{"compound": "Ag2CdGeTe4", "space_group": "I-4", "method": "hybrid DFT (HSE06)", "E_form [eV per atom]": -0.27}
{"compound": "Pd3Zn5", "space_group": "P4/mmm", "method": "r²SCAN, for the best-conducting or the mean polarisation", "energy ħω_pl of the lowest plasma resonance (highest-conductivity or mean polarisation) [eV]": 12.33}
{"compound": "NdCu4Hg", "space_group": "F-43m", "method": "DFT (r2SCAN)", "remark": "4f moments left out", "total magnetic moment per atom [μB/atom]": 0.00}
{"compound": "Sr3Cu4As4", "space_group": "Immm", "method": "DFT (r2SCAN)", "ρ [g/cc]": 6.24, "decomposition energy ΔE_d (compound minus competing phases) [meV atom⁻¹]": 89, "atomization energy per atom [eV per atom]": 3.65, "total density of states (TDOS) at E_F [per eV per atom]": 0.14}